{"formula": "Hf₂ZrSe₅Te", "case": "neutral zirconium on the selenium site (site 4 of 5) in a sheet, periodic cell with 27 atoms", "xc": "GGA-PBE", "remark": "doubtful", "work function [eV]": 4.2}